DFT results

Compound  System  Method  Remark  Result
InGaZnO4 in the amorphous phase  O atom (neighbours Ga at 1.84 Å (which has 3 O), In at 2.06 Å (5 O), In at 2.11 Å (6 O); 2.64 Å from the defect) at an O vacancy (charge +1; the missing O was bonded to 1 In, 2 Ga and 1 Zn; nearest metals Ga at 1.8 Å, Zn at 2.1 Å, In at 2.3 Å, Ga at 2.3 Å and Ga at 3.4 Å)  HSE06 on r2SCAN geometries  a learned potential made the glass; it may ionize in a larger cell; this form is never the stable one in HSE06  net s spin on the atom (in its PAW sphere) 0.006 electrons; net p spin on the atom (in its PAW sphere) 0.043 electrons
aqueous half-reaction [TiCl2(H2O)4]²⁺ + e⁻ ⇌ [TiCl2(H2O)4]⁺  -  r2SCAN-D4/SMD//B3LYP-D4 with no outer waters and a literature proton hydration energy  the same calculation in ωB97M-V/SMD missed its lab check; the method's mean absolute error on like measurements is 0.26 V  standard reduction potential vs SHE 0.78 V
Li–Cr pair (neutral atoms, isolated)  lowest electronic state found, classical scattering by the repulsive part of the potential, by centre-of-mass energy  scalar-relativistic PBE0  not checked against measurements  momentum-transfer cross section (at 100 eV) 1.53 Å²; momentum-transfer cross section (at 300 eV) 0.741 Å²; momentum-transfer cross section (at 1000 eV) 0.297 Å²; momentum-transfer cross section (at 3000 eV) 0.109 Å²
N-decorated interface (7.1 N/nm²) between two (110)-oriented C11b WSi2 crystals  listed from the bottom up, close-packed rows parallel  GGA-PBEsol  the same calculation in r2SCAN missed its lab check; an idealized interface; a lower structure may exist  work of separation (at the weakest cut) 3.33 J/m²
clean tungsten (110) surface  reaction [C2H5S]* + HfCl4 → Cl* + [C2H5S]HfCl3* at a full inhibitor layer of ethanethiol (bound by EtSH → C2H5S* + ½ H2; 6.1 per nm²), less one molecule per cell,, 1.48 nm² cell  r2SCAN+rVV10  -  Bader charge of the reacting W atom at the transition state 0.17 e; Bader charge of the reacting S atom at the transition state -0.67 e; Bader charge of the reacting Hf atom at the transition state 2.09 e; Bader charge of the reacting Cl atom at the transition state -0.67 e
HF/β-Si3N4(0001) (adsorbed amount 0.7 nm⁻², surface groups before adsorption: 6.0 F/nm² and 6.0 NH/nm²)  removal of one surface atom as NH3(g), 1.50 nm² cell  r2SCAN+rVV10  not checked against measurements; an upper bound  removal energy (at the easiest site found, with any ligands taken from the surface) 6.96 eV
atomic hydrogen on the bare NiO(100) surface  coverage 0.73 per nm²  r2SCAN+rVV10  not checked against measurements; no Hubbard U  adsorption energy (negative if bound) -1.58 eV; adsorption energy (against half a free H2 molecule) 0.75 eV
the reaction CH3OH* → CH2OH* + H* on Mo(110) precovered with 1.7 PhEt per nm²  1.75 nm² cell, PhEt: ethylbenzene  RPBE//rev-vdW-DF2  not checked against measurements; the search may have missed a lower arrangement of the layer  reaction energy (each species adsorbed separately) -0.34 eV
gas-phase dissociation Ru(EtCp)Et → RuEt + EtCp  -  PBE0-D3(BJ)//ωB97X-D3(BJ)  not checked against measurements; a species has a lower, rearranged form  bond dissociation energy at 0 K 4.08 eV
O at the 86° (8 -9 1 5)/(4 -3 -1 -15) asymmetric GB in hcp Ru  lowest arrangement found, 1.93 solute atoms per nm²  r2SCAN + Landauer transport  this method missed its lab check on pure metals' clean boundaries; the solute changed the boundary's structure  specific resistance added to the clean boundary's 0.026 fΩ m²; specific resistance 0.840 fΩ m²; mean electron reflection probability (incident from the (8 -9 1 5) grain) 55.0 %; mean electron reflection probability (incident from the (4 -3 -1 -15) grain) 60.8 %; Landauer conductance per area 0.6901 ×10¹⁵ S/m²
fcc Rh(100) with one adsorbed N atom per cell  116 Å² surface cell  PBEsol + Boltzmann transport  the same calculation in r2SCAN missed its lab check  diffuseness 1 - p of electron scattering (share of drift momentum lost, 0 if specular) 0.544; added resistivity times thickness per surface of a thick film 3.64 μΩ cm nm; diffuse-scattering cross-section per defect 18.9 Å²; rise in resistivity times thickness over the clean surface's, scaled to one defect per nm² 1.26 μΩ cm nm
gaseous TeO2Cl2  name: dichlorodioxotellurium  ωB97M-V without VV10//ωB97X-D3(BJ)  not checked against measurements  mean static electronic polarizability 11.0 Å³